{"formula": "step CH3N(CH2)CH2CH(CH3)O* → CH3NCH2CH(CH3)O* + CH2* on the θ phase of CuAl2, (101) facet, Al/Cu-terminated", "xc": "harmonic transition-state theory on RPBE//rev-vdW-DF2", "log10(k_rev/s⁻¹) at 300 °C, per site at unit coverages": 0.3}
{"formula": "the reaction Si3H8* → SiH3SiHSiH3* + H* on Si-terminated MnP-type RhSi(011) (axes b < a < c) precovered with 4.4 PF3 per nm²", "case": "1.58 nm² cell", "xc": "harmonic transition-state theory on r²SCAN+rVV10//rev-vdW-DF2", "remark": "the same calculation in rev-vdW-DF2 missed its lab check on clean surfaces' barriers; an adsorbed state may be short-lived", "log10(k_rev/s⁻¹) at 300 °C, per site at unit coverages": 8.8}
{"formula": "reaction Rh(MeCp)(chd)* + H* → Rh(chd)* + MeCpH* on Rh(211)", "case": "MeCpH: 1-methylcyclopentadiene, chd: 1,3-cyclohexadiene", "xc": "harmonic transition-state theory on optB88-vdW//rev-vdW-DF2", "remark": "the same calculation in rev-vdW-DF2 missed its lab check on barriers; the saddle is only one stage's, and another may be higher; a lower path, on which other bonds change too, may exist; DFT didn't follow the whole path", "log10(k_rev/s⁻¹) at 300 °C, per site at unit coverages": -11.4}
{"formula": "reaction Al(CH3CH(CH2)CH3)2* → Al(CH3CH(CH2)CH3)* + CH3CH(CH2)CH3* on Al-terminated D023-ZrAl3(110)", "xc": "harmonic transition-state theory on RPBE//rev-vdW-DF2", "remark": "no saddle, as the path falls straight to the products", "log10(k_rev/s⁻¹) at 300 °C, per site at unit coverages": 9.4}